Simulation summary

AgAu [P4/mmm] by WC (remark: doubtful: it includes the strain energy of another functional's geometry) -> mixing enthalpy (reference states: Ag and Au, both in space group Fm$\bar{3}$m) -62.77 meV atom⁻¹